Calculated properties

According to r²SCAN with spin–orbit coupling, In2PtBa in Cmcm (geometry optimized at the r²SCAN level, axis convention a < c < b) has a mean Fermi velocity of 5.92 ×10⁵ m/s.
According to HSE06 (relaxed in HSE06), oxygen vacancy in 2:1:2 amorphous In-Ga-Zn oxide (In:Ga:Zn cation ratio) (161-atom model no. 1, EF = E_CBM, chemical potential from ½O2) (remark: a learned potential made the glass; not checked against measurements; corrected for the glass's own relaxation) has a lowest formation energy plus long-range migration barrier (charge +2) of 2.94 eV.
According to B3LYP-D4/C-PCM, the first transition state in the aqueous cleavage of the Sb-O bond of Sb(OH)2-OSb(OH)2 (a cluster model of the native oxide of a III-V compound of Sb) by HF (3 further explicit waters, etchant at 1 mol/L, associative path; at this point: Sb-F forms and 2 H transfers) has a Sb-O distance (bond to the leaving group) of 1.987 Å, a magnitude of the imaginary frequency of 99 cm-1, a Sb-F distance (forming bond) of 2.745 Å and an angle between the forming bond and the bond to the leaving group of 88 degrees.
According to ωB97X-D3(BJ), the transition state of the gas-phase reaction Ti(N(CH3)2)4 + cyclo[NHSiH2NHSiH2] → Ti(cyclo[NSiH2NHSiH2])(N(CH3)2)3 + HN(CH3)2 (singlet path; second reactant: a molecular model of a silazane ring of two Si; surface modeled: silicon nitride) has a magnitude of the imaginary frequency of 1155 cm-1, a Ti-H distance (additional bond between the two reactants) of 2.10 Å, a Ti-H Mayer bond order (additional bond between the two reactants) of 0.13 and a total Hirshfeld charge on the first reactant's atoms of 0.14 e.
At the GGA-PBEsol level, Pca21-phase Hf0.5Zr0.5O2 doped with 3.12% La and 3.12% Gd (cation-site basis) and containing 1.56% compensating O vacancies (O-site basis) (relaxed lattice parameters and positions (zero stress), one Hf15Zr15LaGdO63 SQS, no configurational averaging) (remark: not checked against measurements) shows a mean optical permittivity of 5.29.
At the r²SCAN level, the polar Pca2₁ phase of HfO2 with 6.25 cat.% Y and 6.25 cat.% Ta ((001) film, 0% biaxial strain, Hf28Y2Ta2O64 SQS cell, single domain, axis 1 = long axis, axis 3 ∥ P (fluorite reference)) (remark: not checked against measurements) shows an elastic constant C11 of 370 GPa, an elastic constant C22 of 407 GPa, an elastic constant C33 of 399 GPa, an elastic constant C23 of 131 GPa, an elastic constant C13 of 108 GPa and an elastic constant C12 of 142 GPa.
At the rev-vdW-DF2//r²SCAN+rVV10 level, MoF6/graphene (freestanding) (intact molecule, surface coverage 0.77 nm^-2) (remark: not checked against measurements) shows an adsorption energy (negative if bound) of -0.55 eV.
According to r²SCAN on HSE06 geometries, Al on Ti's site next to a vacancy of O in rutile TiO2 in P42/mnm (charge +2, spin 1/2, about C1 symmetry, nucleus: O with 2 Ti at 1.89 to 2.07 Å and 1 Al at 1.90 Å, 2.57 Å from the atom with the most spin) has a quadrupole coupling eQVzz/h of ¹⁷O of -1.88 MHz and a net spin on the atom (in its Voronoi cell) of 0.050 electrons.
At the r²SCAN+rVV10 level, one K atom on free-standing graphene with a four-atom vacancy (one C plus its three nearest neighbours removed) whose 6 rim atoms each carry one H (at its adsorption site) shows a Bader charge of K of 0.90 e, a Hirshfeld moment of K of 0.00 μB, a net spin moment of 1 μB and a shortest K-C distance of 2.77 Å.
According to r²SCAN ΔSCF, a Ga atom (with a share of the trapped electrons; neighbours O at 1.85, 1.89 and 1.92 Å; nearest metal Ga at 2.51 Å; 1.54 Å from the defect) at an O vacancy (charge 0; the missing O was bonded to 1 In and 2 Ga; nearest metals Ga at 1.5 Å, Ga at 1.6 Å, In at 2.7 Å, Zn at 3.3 Å and In at 3.5 Å) in amorphous In-Ga-Zn-O (In:Ga:Zn = 1:3:2) (remark: not checked against measurements; a learned potential made the glass) has a core-level Ga 2p binding-energy shift (relative to its element's mean in the defect-free film) of -0.30 eV.
At the PBE0-D3(BJ)//ωB97X-D3(BJ) level, the gas-phase ion-pair formation e⁻ + AlMe2(dmp) → AlMe(dmp)⁺ + CH3⁻ + e⁻ (dmp: 3-dimethylaminopropyl) (remark: not checked against measurements) shows a thermochemical threshold energy at 0 K of 8.29 eV.
At the optB88-vdW//rev-vdW-DF2 level, the reaction Mo(NH)(OH)Cl2* → Mo(NH)(OH)Cl* + Cl* on Mo/N-terminated β-Mo2N(001) (remark: the same calculation in rev-vdW-DF2 missed its lab check; the program warned about an electronic state) shows an activation barrier from the adsorbed reactant of 0.67 eV.
According to harmonic transition-state theory on r²SCAN+rVV10//rev-vdW-DF2, SiHCl3* → SiCl3* + H* on Co(0001) (remark: the same calculation in rev-vdW-DF2 missed its lab check on barriers; the path may rise further; it probably has a faster way to split; only an estimate, as no saddle converged; further bonds break past the saddle) has a log10 of the forward rate constant in s⁻¹ (200 °C) of 7.8, a log10 of the forward rate constant in s⁻¹ (300 °C) of 8.4, a log10 of the forward rate constant in s⁻¹ (400 °C) of 8.9, a log10 of the backward rate constant in s⁻¹ (300 °C, per site at unit coverages) of -5.5 and a log10 of the reaction probability per collision from the gas (300 °C) of -3.2.
At the GGA-PBEsol level, In on Zr's site in rock-salt ZrN in Fm-3m (remark: not checked against measurements) shows a change in formation energy at a hydrostatic volume change of -1.5% of 49 meV, a change in formation energy at a hydrostatic volume change of +1.5% of -51 meV, a change in formation energy at -2% biaxial strain in the (001) plane of 79 meV, a change in formation energy at +2% biaxial strain in the (001) plane of -138 meV, a change in formation energy at -1% strain under uniaxial stress along [100] of 18 meV and a change in formation energy at +1% strain under uniaxial stress along [100] of -27 meV.
According to harmonic transition-state theory on rev-vdW-DF2, the reaction Ti(N(CH3)2)2(NH2)Cl* → Ti(N(CH3)2)2Cl* + NH2* on N/Ti-terminated TiN(100) (remark: this method missed its lab check on barriers) has a log10 of the forward rate constant in s⁻¹ (200 °C) of -2.4, a log10 of the forward rate constant in s⁻¹ (300 °C) of 0.5, a log10 of the forward rate constant in s⁻¹ (400 °C) of 2.5 and a log10 of the backward rate constant in s⁻¹ (300 °C, per site at unit coverages) of 10.3.
At the HSE06 ΔSCF on r²SCAN+rVV10 geometries level, an O atom (bonded to C and Hf; accepting an H bond from O; one of 4 alike) of intact adsorbed Hf(OMe)4 on α-cristobalite SiO2(101) with 4.9 single silanols per nm² (coverage 0.61 per nm²) (remark: not checked against measurements) shows a core-level O 1s binding-energy shift (relative to O bonded to C and Hf in gaseous Hf(OMe)4) of -0.27 eV.
According to r²SCAN-D4/SMD//B3LYP-D4, the aqueous etch step in which H3PO4 cleaves the Si-O bond of Si(OH)2-O in the ring cluster Si(OH)2O(SiH2O)2 used to model strained SiO2 (3 extra explicit H2O, [etchant] = 1 M, associative pathway) (remark: this method missed its lab check) has a Gibbs energy of the reactant complex relative to the separated reactants (25 °C) of 9.6 kJ/mol, a Gibbs energy of the first transition state relative to the separated reactants (Si-O forms, 25 °C) of 60.6 kJ/mol, a Gibbs energy of the first intermediate relative to the separated reactants (adduct, 25 °C) of 42.9 kJ/mol, a Gibbs energy of the second transition state relative to the separated reactants (H transfer, 25 °C) of 47.6 kJ/mol, a Gibbs energy of the second intermediate relative to the separated reactants (adduct, 25 °C) of 46.6 kJ/mol and a Gibbs energy of the third transition state relative to the separated reactants (Si-O breaks and 2 H transfers, 25 °C) of 63.7 kJ/mol.
At the HSE level, interstitial O near the interface of amorphous HfO2 on amorphous InGaZnO4 (3.9 Å into the amorphous HfO2 from interface 1, bonded to 3 Hf + 1 O at charge +2, bonded to 3 Hf at charge -2, Fermi level at the VBM of amorphous InGaZnO4, against O2 molecules) (remark: one site in one model; includes a wider rearrangement of the stack; the defect moves or rebonds away from this site; not converged with the cell's size; its depth differs with its charge; not checked against measurements) shows a formation energy (charge -2) of 4.10 eV.
According to HSE06-D3//r²SCAN+rVV10, ClF3 adsorbed on Ge(100)-(2×1), with one Cl on each dimer atom (coverage 0.78 per nm², intact) (remark: not checked against measurements; at best metastable, as a reacted form is lower in r2SCAN+rVV10) has an adsorption energy (negative if bound) of -0.27 eV.
At the r²SCAN+rVV10//rev-vdW-DF2 level, cyclopentadienyl dissociation to cyclo[CCHCHCHCH] + H on RhAl(110) (Al/Rh-terminated, all species adsorbed) (remark: not checked against measurements) shows a reaction energy (each species adsorbed separately) of 0.47 eV.
According to r²SCAN+rVV10 with PBEsol's Born charges and ε∞, Ba-substituted perovskite SrTiO3 (1 Ba on Sr sites per 4 formula units) ((110) film at 0% biaxial strain, space group Pm, pseudocubic axes a ≤ b, single domain at 0 K and fixed strain) (remark: this method missed its lab check; for one orientation of the dopants; seems to include a switch that may be irreversible; the cell is polar, so this may be a frozen ferroelectric's response; omits the quantum motion that keeps real SrTiO3 non-polar) has a permittivity between fields of ±1 MV/cm (normal to the film) of 314, a polarization induced by 1 MV/cm (normal to the film, in the stiffer sense) of 8.41 μC/cm² and an energy density stored at 1 MV/cm (normal to the film, in the stiffer sense) of 3.73 J/cm³.
According to ωB97M-V/SMD//B3LYP-D4, the aqueous cleavage of the Ti-N bond of Ti(OH)3-NH2 (a cluster model of the oxidised surface of a nitride of Ti) by HO2⁻ (keeping its O-O bond) (with 3 extra explicit water molecules and 1 M etchant, route where the new group first attaches to the metal) (remark: this method missed its lab check; includes the metal's uptake of water; the metal may hold too few waters) has a Gibbs energy of the reactant complex relative to the separated reactants (25 °C) of -43.1 kJ/mol, a Gibbs energy of the first transition state relative to the separated reactants (Ti-O forms, 25 °C) of 1.7 kJ/mol, a Gibbs energy of the intermediate relative to the separated reactants (with the bond whole and a new group other than water on the metal, 25 °C) of -47.9 kJ/mol, a Gibbs energy of the second transition state relative to the separated reactants (Ti-N breaks, 25 °C) of -25.9 kJ/mol and a Gibbs energy of the product complex relative to the separated reactants (25 °C) of -61.4 kJ/mol.
According to RPBE//rev-vdW-DF2, the surface step H2* + Br* → HBr* + H* on an Mo(110) slab carrying 6.2 preadsorbed Br atoms per nm² (supercell area of 1.12 nm²) (remark: not checked against measurements) has a reaction energy (each species adsorbed separately) of 1.19 eV.
At the r²SCAN level, a Zn atom (bonded to 4 O; 3.02 Å from the defect) at an O vacancy (charge 0; the missing O was bonded to 4 Zn; nearest metals Zn at 1.7 Å, Zn at 1.9 Å, Zn at 2.1 Å, Zn at 2.8 Å and Zn at 2.9 Å) in amorphous indium-zinc oxide (1:5 In:Zn) (remark: such values missed their lab check; a learned potential made the glass; it may ionize in a larger cell) shows a quadrupole coupling C_Q of ⁶⁷Zn of 12.2 MHz and a field-gradient asymmetry η of 0.71.
According to HSE06 on r²SCAN geometries, an In atom (bonded to 5 O at 2.07 to 2.29 Å) in low-density amorphous InGaZnO4 (5.24 g/cm³) (sample 5, generated by quenching, no defect introduced) (remark: such values missed their lab check, which had only other elements; a learned potential made the glass) has a quadrupole coupling C_Q of ¹¹⁵In of -181 MHz.
According to optB88-vdW//rev-vdW-DF2, the reaction OH* → H* + O* on Mo/Si-terminated tetragonal MoSi2(110) (remark: not checked against measurements) has a reaction energy (each species adsorbed separately) of -0.42 eV.
According to r²SCAN+rVV10 with HSE06 band edges, Zr at the Zn position in sphalerite ZnTe (remark: spin-orbit coupling matters here, and is left out; less sure for a partly filled d or f shell) has a transition level above valence band (+2/+1) of 0.70 eV, a transition level below conduction band (+2/+1) of 1.62 eV, a transition level above valence band (+1/0) of 1.33 eV, a transition level below conduction band (+1/0) of 1.00 eV, a transition level above valence band (0/-1) of 1.99 eV and a transition level below conduction band (0/-1) of 0.34 eV.
At the r²SCAN+rVV10 level, the reaction O-H* + AlMe2Cl → O-AlMeCl* + CH4 (first ligand exchange) on hydroxylated ZrO2 (monoclinic) (001), 7.5 bridging OH/nm^2 (1.07 nm² supercell) shows a zero-point correction to the activation barrier (from the adsorbed state) of -0.09 eV, a zero-point correction to the transition-state energy (relative to the separated reactants) of -0.02 eV, a zero-point correction to the adsorption energy before reaction of 0.06 eV and a zero-point correction to the reaction energy (from the separated reactants to the separated products) of 0.03 eV.
At the r²SCAN with semicore states level, a Zn atom (bonded to 4 O at 1.98 to 2.06 Å) in amorphous In-Ga-Zn-O (In:Ga:Zn = 4:2:3) (sample 1, generated by quenching, no defect introduced) (remark: such values missed their lab check; a learned potential made the glass) shows a quadrupole coupling C_Q of ⁶⁷Zn of -13.1 MHz.
At the ωB97M-V//ωB97X-D3(BJ) level, the gas-phase dissociation tBuI⁺ → CH3CICH3 + CH3⁺ (parent molecule: tert-butyl iodide) (remark: not checked against measurements) shows a dissociation energy at 0 K of 4.69 eV.
At the RPBE level, chromium grain-boundary diffusion along the CSL Σ5 (310)[001] symmetric tilt boundary in face-centred cubic gold (remark: the same calculation in r2SCAN missed its lab check) shows an activation energy including any defect formation (along [1-30]) of 0.74 eV.
At the HSE level, B on C's site in 3C-SiC in F-43m (in its lowest form at each charge) (remark: not checked against measurements) shows a relaxation volume (charge -1, Fermi level at the valence band top) of 5.3 Å³, a relaxation volume (charge -1, Fermi level at the conduction band bottom) of 5.7 Å³, a slope of the formation energy with tensile biaxial strain in the (001) plane (charge -1, Fermi level at the valence band top) of -102 meV/% and a slope of the formation energy with tensile strain under uniaxial stress along [110] (charge -1, Fermi level at the valence band top) of -54 meV/%.